formula & space group & system & theory & result \\
\hline
ordered Zr$_{0.25}$Ti$_{0.75}$Si & Pm & neutral antisite Zr on the Ti sublattice (site 2 of 3), 32-atom cell, μ$_i$ = μ$_i$(pure element) & PET-MAD-S 1.6 (machine-learned potential) & formation enthalpy -0.14 eV \\
AgInSn & P3m1 & (11-20) surface, 6.8 Å film & DFT-PBE & specific surface energy 0.31 J m⁻² \\
ordered Hf$_{0.25}$Zr$_{0.25}$Ti$_{0.5}$O$_2$ & C222 & - & DFT-PBEsol & mass per unit volume 5.389 g/cm³; average nearest-neighbor distance ⟨d$_{NN}$⟩ 1.979 Å; a-axis lattice constant 5.491 Å; length of lattice vector b 10.08 Å; lattice parameter c 5.492 Å; average distance d$_{avg}$ from Hf to the 6 nearest atoms 2.055 Å \\
(11$\bar{2}$0)-oriented TiNaAsCl surface & R3m & 5.2 Å thick film & DFT (LDA) & average nearest-neighbor distance ⟨d$_{NN}$⟩ 2.468 Å; distance between the top and bottom atomic planes of the slab 5.022 Å; min. internuclear distance 2.358 Å \\